First-principles data

Compound; Case; Theory; Remark; Calculated band gap of the undoped host [eV]
InGaZnO4 (R3m) with Hf on 6.25% of the In sites (7.7×10²⁰ cm⁻³); crystal with Ga and Zn in separate layers, periodic array of neutral dopants, at the undoped r2SCAN lattice, site symmetry 3m, no spin-orbit coupling; r2SCAN; not checked against measurements; 1.746
β-phase Ga2O3 (C2/m) doped on Ga sites to Mo/(Mo + Ga) = 1.67 at.% (6.3×10²⁰ Mo atoms/cm³); neutral impurity under periodic boundary conditions, site surrounded by 6 O, cell held at the undoped r2SCAN lattice, without spin-orbit coupling; r2SCAN; not checked against measurements; 2.964
4H polytype of SiC (P6₃mc) with bismuth substituted for 2.08% of its silicon atoms (1.0×10²¹ dopants per cm³); ordered neutral k-site dopants, 4 C neighbors, undoped-host lattice (r2SCAN), site sym. 3m, w/o SOC; TASK on r2SCAN geometries; not checked against measurements; 2.954
Fd-3m Si_(1−x)B_x with x = 0.781% (3.9×10²⁰ substitutional B atoms per cm³); periodically repeated neutral dopants, lattice constants fixed at the undoped r2SCAN values, no SOC; TASK on r2SCAN geometries; not checked against measurements; 1.024
c-Ge (Fd-3m) containing 1.4×10²¹ N atoms per cm³ on lattice sites (3.12 at.%); periodic dopants in charge state q = 0, undoped lattice parameters from r2SCAN, w/o SOC, CB edge taken as Ec(L); HSE06 on r2SCAN geometries; "not checked against measurements; the band edge that is followed isn't the host's outermost in this method"; 0.733
4H polytype of SiC (P6₃mc) with boron substituted for 6.25% of its silicon atoms (3.0×10²¹ dopants per cm³); ordered array of neutral impurities on hexagonal (h) sites, 4 nearest-neighbor C, pure host's r2SCAN lattice, local symmetry 3m, spin-orbit coupling neglected; TASK on r2SCAN geometries; not checked against measurements; 2.955
H-doped InGaZnO4 (R3m, 2.78% of O sites substituted, 1.4×10²¹ cm⁻³); crystal with Ga and Zn in separate layers, periodic array of neutral dopants, site beside 1 Ga and 3 Zn, at the undoped r2SCAN lattice, site symmetry m, no spin-orbit coupling; r2SCAN; not checked against measurements; 1.749
SiGe (F-43m) with P on 6.25% of the Si sites (1.5×10²¹ cm⁻³); ordered alloy, periodic array of neutral dopants, at the undoped r2SCAN lattice, no spin-orbit coupling; LAK on r2SCAN geometries; not checked against measurements; 1.112
Fd-3m Ge_(1−x)Al_x with x = 1.56% (6.8×10²⁰ substitutional Al atoms per cm³); periodic dopants in charge state q = 0, undoped lattice parameters from r2SCAN, w/o SOC, CB edge taken as Ec(L); HSE06 on r2SCAN geometries; "not checked against measurements; the band edge that is followed isn't the host's outermost in this method"; 0.734
Ti-doped InGaZnO4 (R3m, 25% of In sites substituted, 3.1×10²¹ cm⁻³); periodically doped crystal, Ga and Zn segregated by layer, neutral dopants, cell held at the pristine r2SCAN size and shape, no spin-orbit interaction; HSE06 on r2SCAN geometries; not checked against measurements; 2.996
S-doped InGaZnO4 (R3m, 6.25% of O sites substituted, 3.1×10²¹ cm⁻³); crystal with Ga and Zn in separate layers, periodic array of neutral dopants, site beside 1 Ga and 3 Zn, at the undoped r2SCAN lattice, site symmetry 3m, no spin-orbit coupling; HSE06 on r2SCAN geometries; not checked against measurements; 2.996
β-phase Ga2O3 (C2/m) doped on Ga sites to Hf/(Hf + Ga) = 2.5 at.% (9.5×10²⁰ Hf atoms/cm³); neutral impurity under periodic boundary conditions, site surrounded by 6 O, cell held at the undoped r2SCAN lattice, without spin-orbit coupling; TASK on r2SCAN geometries; not checked against measurements; 4.059
Hf-substituted In2O3 (Ia-3, 6.25% of the In sublattice, dopant concentration 1.9×10²¹ cm⁻³); ordered neutral dopants, site CN = 6 (O neighbors), undoped-host lattice (r2SCAN), site sym. 2, w/o SOC; r2SCAN; not checked against measurements; 1.647
4H polytype of SiC (P6₃mc) with antimony substituted for 2.78% of its silicon atoms (1.3×10²¹ dopants per cm³); ordered neutral k-site dopants, 4 C neighbors, undoped-host lattice (r2SCAN), site sym. 3m, w/o SOC; TASK on r2SCAN geometries; not checked against measurements; 2.955
4H polytype of SiC (P6₃mc) with nitrogen substituted for 6.25% of its silicon atoms (3.0×10²¹ dopants per cm³); ordered array of neutral impurities on quasi-cubic (k) sites, 4 nearest-neighbor C, pure host's r2SCAN lattice, local symmetry C1h, spin-orbit coupling neglected; HSE06 on r2SCAN geometries; not checked against measurements; 3.137
β-phase Ga2O3 (C2/m) at a doping level of 1.6×10²¹ cm⁻³ (Ce substituting for 4.17% of the Ga atoms); periodic neutral impurity centers of C1h symmetry, 6 O in the first coordination shell, pristine r2SCAN lattice vectors, non-SOC calculation; LAK on r2SCAN geometries; not checked against measurements; 3.243